Simulation summary

At the GGA-PBEsol level, Zn/O co-substituted wurtzite Al0.67Sc0.33N (8.33% of cation sites Zn, 8.33% of anion sites O) (no applied stress, one SQS realization with cell contents Al28Sc16Zn4N44O4, uniformly poled (one domain)) (remark: not checked against measurements) shows a piezoelectric constant e33 of 3.13 C/m2, a piezoelectric constant e31 of -0.80 C/m2, a piezoelectric constant e15 of -0.22 C/m2 and an e31,eff of a substrate-clamped thin film of -3.21 C/m2.

According to r²SCAN, wurtzite Zn0.67Mg0.33O with Ca on 8.33% of the cation sites (stress-free, one quasi-random Zn28Mg16Ca4O48 cell, single domain) (remark: not checked against measurements) has a piezoelectric constant e33 of 1.56 C/m2, a piezoelectric constant e31 of -0.62 C/m2, a piezoelectric constant e15 of -0.44 C/m2 and an e31,eff of a substrate-clamped thin film of -1.59 C/m2.

According to GGA-PBEsol, polar orthorhombic (Pca21) ZrO2 with Nb on 12.5% of the cation sites and N on 6.25% of the anion sites (stress-free, one quasi-random Zr28Nb4O60N4 cell, single domain, axis 1 the long one and 3 along the polarization as counted from fluorite) (remark: not checked against measurements) has a piezoelectric constant e33 of -1.40 C/m2, a piezoelectric constant e31 of -1.89 C/m2, a piezoelectric constant e32 of -1.93 C/m2, a piezoelectric constant e15 of -0.38 C/m2 and a piezoelectric constant e24 of 0.86 C/m2.

According to GGA-PBEsol, wurtzite Al0.75Sc0.25N with C on 4.17% of the anion sites and O on 4.17% of the anion sites (stress-free, one quasi-random Al36Sc12C2N44O2 cell, single domain) (remark: not checked against measurements) has a piezoelectric constant e33 of 2.68 C/m2, a piezoelectric constant e31 of -0.85 C/m2, a piezoelectric constant e15 of -0.26 C/m2 and an e31,eff of a substrate-clamped thin film of -2.44 C/m2.

According to LDA, polar orthorhombic (Pca21) ZrO2 with Mg on 3.12% of the cation sites and compensating vacancies on 1.56% of the O sites ((001) film at 0% biaxial strain, one quasi-random Zr31MgO63 cell, single domain, axis 1 the long one and 3 along the polarization as counted from fluorite) (remark: not checked against measurements) has a piezoelectric constant e33 of -1.61 C/m2, a piezoelectric constant e31 of -0.97 C/m2, a piezoelectric constant e32 of -1.65 C/m2, a piezoelectric constant e15 of -0.16 C/m2 and a piezoelectric constant e24 of 0.77 C/m2.

According to r²SCAN, wurtzite ZnO containing 41.7 at.% magnesium relative to total cations (no applied stress, one SQS realization with cell contents Zn28Mg20O48, uniformly poled (one domain)) (remark: not checked against measurements) has a piezoelectric constant e33 of 1.43 C/m2, a piezoelectric constant e31 of -0.63 C/m2, a piezoelectric constant e15 of -0.45 C/m2 and an e31,eff of a substrate-clamped thin film of -1.42 C/m2.

According to LDA, polar orthorhombic (Pca21) HfO2 with In on 12.5% of the cation sites and Nb on 12.5% of the cation sites (stress-free, one quasi-random Hf24In4Nb4O64 cell, single domain, axis 1 the long one and 3 along the polarization as counted from fluorite) (remark: not checked against measurements) has a piezoelectric constant e33 of -1.62 C/m2, a piezoelectric constant e31 of -1.88 C/m2, a piezoelectric constant e32 of -1.47 C/m2, a piezoelectric constant e15 of -0.26 C/m2 and a piezoelectric constant e24 of 0.73 C/m2.

At the HSE level, wurtzite Al0.75Sc0.25N containing 2.08 at.% indium relative to total cations (no applied stress, one SQS realization with cell contents Al35Sc12InN48, uniformly poled (one domain)) (remark: not checked against measurements) shows a piezoelectric constant e33 of 2.18 C/m2, a piezoelectric constant e31 of -0.70 C/m2, a piezoelectric constant e15 of -0.28 C/m2 and an e31,eff of a substrate-clamped thin film of -1.81 C/m2.

According to r²SCAN, wurtzite AlN containing 33.3 at.% gadolinium relative to total cations (no applied stress, one SQS realization with cell contents Al32Gd16N48, uniformly poled (one domain)) (remark: not checked against measurements) has a piezoelectric constant e33 of 1.75 C/m2, a piezoelectric constant e31 of -0.75 C/m2, a piezoelectric constant e15 of -0.44 C/m2 and an e31,eff of a substrate-clamped thin film of -1.61 C/m2.

At the r²SCAN level, the polar Pca2₁ phase of HfO2 with 3.12 cat.% Ca and compensating vacancies on 1.56% of O sites (single-domain (111) epitaxial film at +3% in-plane biaxial strain, single Hf31CaO63 SQS, 1 ∥ long axis, 3 ∥ polarization defined relative to the fluorite phase) (remark: not checked against measurements; functionals disagree widely) shows a piezoelectric constant e33 of -2.13 C/m2.

At the r²SCAN level, wurtzite ZnO containing 8.33 at.% calcium relative to total cations ((0001) film, +3% biaxial strain, one Zn44Ca4O48 SQS, single-domain) (remark: not checked against measurements) shows a piezoelectric constant e33 of 1.93 C/m2, a piezoelectric constant e31 of -0.38 C/m2, a piezoelectric constant e15 of -0.34 C/m2 and an e31,eff of a substrate-clamped thin film of -1.74 C/m2.

At the GGA-PBEsol level, the polar Pca2₁ phase of Hf0.5Zr0.5O2 with 12.5 cat.% Gd and compensating vacancies on 3.12% of O sites (σ = 0, Hf14Zr14Gd4O62 SQS (one configuration), monodomain, direction 1 = longest axis, direction 3 = +P defined from the fluorite structure) (remark: not checked against measurements) shows a piezoelectric constant e33 of -0.72 C/m2, a piezoelectric constant e31 of 0.04 C/m2, a piezoelectric constant e32 of -1.05 C/m2, a piezoelectric constant e15 of 0.23 C/m2 and a piezoelectric constant e24 of 0.77 C/m2.

At the LDA level, wurtzite GaN containing 4.17 at.% boron relative to total cations ((0001) film, -3% biaxial strain, one Ga46B2N48 SQS, single-domain) (remark: not checked against measurements) shows a piezoelectric constant e33 of 0.46 C/m2, a piezoelectric constant e31 of -0.74 C/m2, a piezoelectric constant e15 of -0.47 C/m2 and an e31,eff of a substrate-clamped thin film of -0.85 C/m2.

At the GGA-PBEsol level, wurtzite GaN with Mg on 16.7% of the cation sites and Zr on 16.7% of the cation sites ((0001) film at +2% biaxial strain, one quasi-random Ga32Mg8Zr8N48 cell, single domain) (remark: not checked against measurements) shows a piezoelectric constant e33 of 2.46 C/m2, a piezoelectric constant e31 of -0.36 C/m2, a piezoelectric constant e15 of -0.17 C/m2 and an e31,eff of a substrate-clamped thin film of -1.66 C/m2.

At the HSE level, wurtzite Al0.67Sc0.33N containing 4.17 at.% gadolinium relative to total cations (no applied stress, one SQS realization with cell contents Al30Sc16Gd2N48, uniformly poled (one domain)) (remark: not checked against measurements) shows a piezoelectric constant e33 of 2.59 C/m2, a piezoelectric constant e31 of -0.73 C/m2, a piezoelectric constant e15 of -0.24 C/m2 and an e31,eff of a substrate-clamped thin film of -2.45 C/m2.

At the GGA-PBEsol level, wurtzite Ga0.75Sc0.25N containing 2.08 at.% lutetium relative to total cations (no applied stress, one SQS realization with cell contents Ga35Sc12LuN48, uniformly poled (one domain)) (remark: not checked against measurements) shows a piezoelectric constant e33 of 1.54 C/m2, a piezoelectric constant e31 of -0.51 C/m2, a piezoelectric constant e15 of -0.27 C/m2 and an e31,eff of a substrate-clamped thin film of -1.23 C/m2.

At the r²SCAN level, wurtzite GaN with Be on 16.7% of the cation sites and Zr on 16.7% of the cation sites (stress-free, one quasi-random Ga32Be8Zr8N48 cell, single domain) (remark: not checked against measurements) shows a piezoelectric constant e33 of 1.87 C/m2, a piezoelectric constant e31 of -0.47 C/m2, a piezoelectric constant e15 of -0.16 C/m2 and an e31,eff of a substrate-clamped thin film of -1.25 C/m2.

According to LDA, the polar Pca2₁ phase of Hf0.5Zr0.5O2 with 3.12 cat.% Ba and compensating vacancies on 1.56% of O sites (single-domain (001) epitaxial film at +2% in-plane biaxial strain, single Zr16Hf15BaO63 SQS, 1 ∥ long axis, 3 ∥ polarization defined relative to the fluorite phase) (remark: not checked against measurements) has a piezoelectric constant e33 of -2.14 C/m2, a piezoelectric constant e31 of -2.23 C/m2, a piezoelectric constant e32 of -1.92 C/m2, a piezoelectric constant e15 of -0.45 C/m2 and a piezoelectric constant e24 of 0.50 C/m2.

At the GGA-PBEsol level, the polar Pca2₁ phase of ZrO2 with 6.25 cat.% Nd and compensating vacancies on 1.56% of O sites (σ = 0, Zr30Nd2O63 SQS (one configuration), monodomain, direction 1 = longest axis, direction 3 = +P defined from the fluorite structure) (remark: not checked against measurements) shows a piezoelectric constant e33 of -1.61 C/m2, a piezoelectric constant e31 of -1.37 C/m2, a piezoelectric constant e32 of -1.78 C/m2, a piezoelectric constant e15 of -0.24 C/m2 and a piezoelectric constant e24 of 0.75 C/m2.

According to r²SCAN, wurtzite ZnO with Na on 4.17% of the cation sites and Ga on 4.17% of the cation sites (stress-free, one quasi-random Zn44Na2Ga2O48 cell, single domain) (remark: not checked against measurements) has a piezoelectric constant e33 of 1.24 C/m2, a piezoelectric constant e31 of -0.61 C/m2, a piezoelectric constant e15 of -0.48 C/m2 and an e31,eff of a substrate-clamped thin film of -1.25 C/m2.

At the LDA level, ZrO2:(Y,Nb) in the polar Pca2₁ phase, on 6.25% and 6.25% of cation sites respectively (single-domain (001) epitaxial film at +2% in-plane biaxial strain, single Zr28Y2Nb2O64 SQS, 1 ∥ long axis, 3 ∥ polarization defined relative to the fluorite phase) (remark: not checked against measurements) shows a piezoelectric constant e33 of -2.42 C/m2, a piezoelectric constant e31 of -2.43 C/m2, a piezoelectric constant e32 of -2.01 C/m2, a piezoelectric constant e15 of -0.46 C/m2 and a piezoelectric constant e24 of 0.66 C/m2.

At the r²SCAN level, wurtzite GaN with Mg on 8.33% of the cation sites and Ti on 8.33% of the cation sites ((0001) film at +2% biaxial strain, one quasi-random Ga40Mg4Ti4N48 cell, single domain) (remark: not checked against measurements) shows a piezoelectric constant e33 of 1.27 C/m2, a piezoelectric constant e31 of -0.20 C/m2, a piezoelectric constant e15 of -0.13 C/m2 and an e31,eff of a substrate-clamped thin film of -0.60 C/m2.

According to GGA-PBEsol, polar orthorhombic (Pca21) Hf0.5Zr0.5O2 with Ce on 12.5% of the cation sites (single-domain (111) epitaxial film at -2% in-plane biaxial strain, single Hf14Zr14Ce4O64 SQS, 1 ∥ long axis, 3 ∥ polarization defined relative to the fluorite phase) (remark: not checked against measurements) has a piezoelectric constant e33 of -1.90 C/m2, a piezoelectric constant e31 of -0.97 C/m2, a piezoelectric constant e32 of -1.53 C/m2, a piezoelectric constant e15 of -0.04 C/m2 and a piezoelectric constant e24 of 0.84 C/m2.

According to GGA-PBEsol, wurtzite ZnO alloyed with Li and In at 25% and 25% of the cation sites, respectively (no applied stress, one SQS realization with cell contents Zn24Li12In12O48, uniformly poled (one domain)) (remark: not checked against measurements; the gap is narrow, which makes responses unsure) has a piezoelectric constant e33 of 1.74 C/m2, a piezoelectric constant e31 of -0.66 C/m2, a piezoelectric constant e15 of -0.52 C/m2 and an e31,eff of a substrate-clamped thin film of -1.88 C/m2.

According to LDA, polar orthorhombic (Pca21) ZrO2 with La on 12.5% of the cation sites, Ce on 6.25% of the cation sites and compensating vacancies on 3.12% of the O sites (stress-free, one quasi-random Zr26La4Ce2O62 cell, single domain, axis 1 the long one and 3 along the polarization as counted from fluorite) (remark: not checked against measurements; the polar phase is strongly distorted) has a piezoelectric constant e33 of -0.66 C/m2, a piezoelectric constant e31 of 0.55 C/m2, a piezoelectric constant e32 of -0.07 C/m2, a piezoelectric constant e15 of 0.33 C/m2 and a piezoelectric constant e24 of 0.76 C/m2.

According to GGA-PBEsol, wurtzite AlN alloyed with In and Y at 8.33% and 8.33% of the cation sites, respectively (no applied stress, one SQS realization with cell contents Al40In4Y4N48, uniformly poled (one domain)) (remark: not checked against measurements) has a piezoelectric constant e33 of 1.61 C/m2, a piezoelectric constant e31 of -0.65 C/m2, a piezoelectric constant e15 of -0.39 C/m2 and an e31,eff of a substrate-clamped thin film of -1.24 C/m2.

According to LDA, polar orthorhombic (Pca21) HfO2 with Ce on 6.25% of the cation sites (single-domain (001) epitaxial film at -1% in-plane biaxial strain, single Hf30Ce2O64 SQS, 1 ∥ long axis, 3 ∥ polarization defined relative to the fluorite phase) (remark: not checked against measurements) has a piezoelectric constant e33 of -1.30 C/m2, a piezoelectric constant e31 of -0.93 C/m2, a piezoelectric constant e32 of -1.36 C/m2, a piezoelectric constant e15 of -0.02 C/m2 and a piezoelectric constant e24 of 0.79 C/m2.

According to r²SCAN+rVV10, wurtzite GaN with Sc on 50% of the cation sites ((0001) film at -3% biaxial strain, one quasi-random Ga24Sc24N48 cell, single domain) (remark: not checked against measurements) has a piezoelectric constant e33 of 1.37 C/m2, a piezoelectric constant e31 of -0.66 C/m2, a piezoelectric constant e15 of -0.37 C/m2 and an e31,eff of a substrate-clamped thin film of -1.47 C/m2.

According to GGA-PBEsol, wurtzite AlN alloyed with Mg and Si at 8.33% and 8.33% of the cation sites, respectively ((0001) film, 0% biaxial strain, one Al40Mg4Si4N48 SQS, single-domain) (remark: not checked against measurements) has a piezoelectric constant e33 of 1.57 C/m2, a piezoelectric constant e31 of -0.63 C/m2, a piezoelectric constant e15 of -0.35 C/m2 and an e31,eff of a substrate-clamped thin film of -1.12 C/m2.

At the LDA level, La,Sc-codoped polar orthorhombic (Pca2_1) Hf0.5Zr0.5O2 with La on 6.25% and Sc on 6.25% of the cation sites and compensating vacancies on 3.12% of the O sites (σ = 0, Hf14Zr14La2Sc2O62 SQS (one configuration), monodomain, direction 1 = longest axis, direction 3 = +P defined from the fluorite structure) (remark: not checked against measurements; the polar phase is strongly distorted) shows a piezoelectric constant e33 of -0.28 C/m2, a piezoelectric constant e31 of 0.79 C/m2, a piezoelectric constant e32 of -0.58 C/m2, a piezoelectric constant e15 of 0.35 C/m2 and a piezoelectric constant e24 of 0.91 C/m2.

At the HSE level, polar orthorhombic (Pca21) ZrO2 with Pb on 3.12% of the cation sites and compensating vacancies on 1.56% of the O sites (stress-free, one quasi-random Zr31PbO63 cell, single domain, axis 1 the long one and 3 along the polarization as counted from fluorite) (remark: not checked against measurements) shows a piezoelectric constant e33 of -1.27 C/m2, a piezoelectric constant e31 of -1.99 C/m2, a piezoelectric constant e32 of -1.89 C/m2, a piezoelectric constant e15 of -0.33 C/m2 and a piezoelectric constant e24 of 0.62 C/m2.

According to HSE, polar orthorhombic (Pca21) HfO2 with Y on 6.25% of the cation sites, Ti on 3.12% of the cation sites and compensating vacancies on 1.56% of the O sites (stress-free, one quasi-random Hf29Y2TiO63 cell, single domain, axis 1 the long one and 3 along the polarization as counted from fluorite) (remark: not checked against measurements) has a piezoelectric constant e33 of -1.43 C/m2, a piezoelectric constant e31 of -2.34 C/m2, a piezoelectric constant e32 of -1.59 C/m2, a piezoelectric constant e15 of -0.31 C/m2 and a piezoelectric constant e24 of 0.53 C/m2.